DFT results

Task: estimate the EAM (force field) result for Ti3Co4Ag [P3m1, no. 156] (remark: without LO-TO splitting).
Answer: ω_max(Γ) 308 cm-1

Q: What does SevenNet-l3i5 (machine-learned potential) give for Sc3SnP2 [P63/mmc] (remark: without LO-TO splitting)?
A: The ω_max(Γ) is 311 cm-1.

Q: What does DFT-PBEsol give for FePt2Cd [P4/mmm, no. 123] (remark: without LO-TO splitting)?
A: The ω_max(Γ) is 259 cm-1.

Task: estimate the MACE-MPA-0 (machine-learned potential) result for ZrIr3Ge4 [Pm, no. 6] (remark: without LO-TO splitting).
Answer: ω_max(Γ) 233 cm-1

Q: What does rigid-ion Morse (force field) give for ordered Ba0.5Ca0.5TiO3 [Pmm2, no. 25] (remark: doubtful; without LO-TO splitting)?
A: The ω_max(Γ) is 748 cm-1.

Task: estimate the BEEF-vdW result for TlCuSe [P4/nmm, no. 129] (remark: without LO-TO splitting).
Answer: ω_max(Γ) 145 cm-1

Task: estimate the HSE12s result for Zr2WGe2 [P4/mbm, no. 127] (remark: without LO-TO splitting).
Answer: ω_max(Γ) 306 cm-1

Task: estimate the PET-OMat-S (machine-learned potential) result for Zr2CoSb [P21/m, no. 11] (remark: without LO-TO splitting).
Answer: ω_max(Γ) 217 cm-1

Q: What does SevenNet-l3i5 (machine-learned potential) give for PuIn2 [P6/mmm, no. 191] (remark: not the ground state; without LO-TO splitting)?
A: The ω_max(Γ) is 179 cm-1.

Q: What does PET-OMAD-S+D3(BJ) (machine-learned potential) give for C38H40Cl6N6O2S2 [P-1, no. 2] (remark: without LO-TO splitting)?
A: The ω_max(Γ) is 3081 cm-1.

Q: What does DFT-PBEsol give for Ta2Mo5 [I4/mmm] (remark: without LO-TO splitting)?
A: The ω_max(Γ) is 268 cm-1.

Q: What does PET-MAD-S 1.6 (machine-learned potential) give for Tl2SiS3 [C2/m, no. 12] (remark: without LO-TO splitting)?
A: The ω_max(Γ) is 556 cm-1.